Calculated properties

| Compound | Symmetry | System | Functional | Remark | Result |
|---|---|---|---|---|---|
| GaAl3P4 | P-43m | interstitial As, an ordered alloy | DD-RSH-CAM | a lower state may be missing; this method missed its lab check | transition level above valence band (+1/-1) 1.62 eV; transition level below conduction band (+1/-1) 0.84 eV |
| breaking of the Si-O bond in a cluster model of SiO2, Si(OSiH3)(OH)F-OSiH3, by H3PO4 with H3O⁺ participation in the aqueous phase | - | 3 extra explicit H2O, [preassociated etchant] = 1 M, associative mechanism | r2SCAN-D4/SMD//B3LYP-D4 | this method missed its lab check | Gibbs energy of the reactant complex relative to the separated reactants (25 °C) 33.4 kJ/mol; Gibbs energy of the first transition state relative to the separated reactants (Si-O forms, 25 °C) 50.8 kJ/mol; Gibbs energy of the first intermediate relative to the separated reactants (adduct, 25 °C) 43.3 kJ/mol; Gibbs energy of the second transition state relative to the separated reactants (H transfer, 25 °C) 62.8 kJ/mol; Gibbs energy of the second intermediate relative to the separated reactants (adduct, 25 °C) 66.6 kJ/mol; Gibbs energy of the product complex relative to the separated reactants (25 °C) 36.9 kJ/mol |
| reaction TiCp2* + H* → Ti(Cp)* + CpH* on Si/Ti-terminated C54-TiSi2(131) (axes a < b < c) | - | - | RPBE//rev-vdW-DF2 | an adsorbate's ring lies on the surface, and has nearly left its metal; only an estimate, as no saddle converged | activation barrier from the separately adsorbed reactants 1.79 eV |
| reaction PtF6* + H* → PtF5* + HF* on Si-terminated PtSi(011) (axes b < a < c) precovered with 2.5 H per nm² | - | simulation cell of 1.58 nm² in the surface plane | harmonic transition-state theory on optB88-vdW//rev-vdW-DF2 | the same calculation in rev-vdW-DF2 missed its lab check on clean surfaces' barriers; it may split as it lands; a lower path, on which other bonds change too, may exist; the path may rise further; only an estimate, as no saddle converged; may be too fast, as any rise to the separated fragments isn't counted; further bonds break past the saddle | log10 of the forward rate constant in s⁻¹ (200 °C, per site at unit coverages) 2.0; log10 of the forward rate constant in s⁻¹ (300 °C, per site at unit coverages) 4.0; log10 of the forward rate constant in s⁻¹ (400 °C, per site at unit coverages) 5.4 |
| glassy InGaZnO4 | - | reaction In-O + HBr → In-Br + H-O of one molecule with one In-O bond, typical In–O bond of 2.08 Å, with 6 O around the attacked In and 2 Ga plus 2 In on the leaving O, at angles of 104°, 122° and 131° to the bond, after reaction | r2SCAN+rVV10 | a learned potential made the glass; other bonds change too; the molecule falls apart with no barrier; the attacked bond doesn't fully break | distance from the attacked In to the leaving O 2.11 Å; distance from the attacked In to the molecule's Br 2.72 Å; distance from the molecule's Br to the transferred H 2.69 Å; distance from the leaving O to the transferred H 1.00 Å |
| Mn at the symmetric Σ9 (221)[1-10] tilt GB in Mo (bcc) | - | Mo-site substitution, solute areal density 3.36 nm⁻² | r2SCAN + Landauer transport | this method missed its lab check on pure metals' clean boundaries; the functionals differ widely on the added resistance; what a magnetic solute adds depends strongly on the functional; the functionals differ on the solute's moment; may not be converged | specific resistance added to the clean boundary's -0.041 fΩ m²; specific resistance 0.853 fΩ m²; mean electron reflection probability 50.5 %; Landauer conductance per area 0.5924 ×10¹⁵ S/m² |
| α-cristobalite SiO2(101) with 4.9 F per nm² | - | etch step (*O)2SiF2 + Cl2(g) → (*O)SiClF2 + *OCl (Cl2 breaking the Si-O back bond; once the site has reacted with 1 HF), 1.63 nm² cell | r2SCAN+rVV10 | - | zero-point correction to the activation barrier (from the adsorbed state) -0.01 eV; zero-point correction to the transition-state energy (relative to the separated reactants) 0.00 eV; zero-point correction to the adsorption energy before reaction 0.01 eV; zero-point correction to the reaction energy (from the separated reactants to the product) 0.01 eV |
| amorphous In-Ga oxide (In:Ga = 1:5) | - | O atom (bonded to 3 Ga; 3.65 Å from the defect) at an O vacancy (charge +2; the missing O was bonded to 1 In and 2 Ga; nearest metals Ga at 2.1 Å, Ga at 2.3 Å, In at 2.4 Å, Ga at 3.1 Å and Ga at 3.2 Å) | r²SCAN | such values missed their lab check; a learned potential made the glass; includes a lasting rearrangement of the glass | quadrupole coupling C_Q of ¹⁷O 6.40 MHz; field-gradient asymmetry η 0.24 |
| amorphous In-Ga-Zn oxide (In:Ga:Zn = 2:3:1) | - | O atom (bonded to 1 In and 2 Ga at 1.93 to 2.17 Å), defect-free, quenched sample 4 | r²SCAN | such values missed their lab check; a learned potential made the glass | quadrupole coupling C_Q of ¹⁷O 1.95 MHz; field-gradient asymmetry η 0.85 |
| formation of solid Mo5Si3 via 5 Mo(CO)6(g) + 3 SiH4(g) → Mo5Si3(s) + 30 CO(g) + 6 H2(g) | - | - | RPBE//rev-vdW-DF2 | this method missed its lab check, putting depositions too far uphill | electronic reaction energy 19.65 eV; reaction free energy with each gas at 1 bar (200 °C) -0.67 eV; reaction free energy with each gas at 1 bar (300 °C) -4.53 eV; reaction free energy with each gas at 1 bar (400 °C) -8.34 eV |
| boundary diffusion of Mg in hcp Ru along the (10-12)[1-210] symmetric tilt boundary | - | - | PBEsol | the same calculation in r2SCAN missed its lab check | energy of the substitutional Mg above the most stable state of Mg there 0.00 eV; energy of the pair of substitutional Mg and a vacancy on Ru sites above the most stable state of Mg there 1.26 eV; energy of the Mg interstitial or interstitialcy above the most stable state of Mg there 4.02 eV |
| gas-phase dissociative electron attachment e⁻ + AlMe2(OCH2CF3) → AlMe2⁻ + OCH2CF3 | - | - | CCSD(T)//ωB97X-D3(BJ) | not checked against measurements | thermochemical threshold energy at 0 K 4.31 eV |
| cubic OsAl | Pm-3m, No. 221 | antisite mixing between the sublattices, degree of long-range order 0.00 on a scale from 0 (random) to 1 (ordered), ferromagnetic initial guess | r2SCAN on PBEsol geometries | the lattice partly rebuilt itself on relaxing; a cell changed shape, which a film might not allow; this functional tends to overestimate metals' moments; relaxed without spin | mean size of an atom's magnetic moment 0.00 μB; largest size of an atom's magnetic moment 0.07 μB |
| bare Ir(111) | - | band of the Zn-C stretch of CH2 bonded to C and Zn (one mode per cell) at the reacting site after the step ZnEt2 → ZnEt* + Et*, 1.0 nm² cell | rev-vdW-DF2 | the product may have lower forms | mean length of the stretching bonds 1.969 Å |
| O_i near the a-HfO2/a-Al2O3 interface | - | interface 1, 1.9 Å inside the a-Al2O3, the +2 charge state binding to 1 Al and 2 Hf, the -2 state to 2 Al and 1 Hf | HISS | one site in one model; a metastable level in HSE06; the defect moves or rebonds away from this site; not converged with the cell's size; its depth differs with its charge; the same calculation in HSE06 missed its lab check | transition level above valence band of amorphous HfO2 (-1/-2) 2.44 eV |
| CaO:Sr (rock salt, 4 Sr_Ca in 16 f.u.) | - | one quasi-random cell, stress-free, space group Fmm2, pseudocubic axes a ≤ b ≤ c | PBEsol on r2SCAN+rVV10 geometries | not checked against measurements | mean Born effective charge of Ca along a 2.36 e; mean Born effective charge of Ca along b 2.36 e; mean Born effective charge of Ca along c 2.34 e; mean Born effective charge of Sr along a 2.47 e; mean Born effective charge of Sr along b 2.47 e; mean Born effective charge of Sr along c 2.52 e |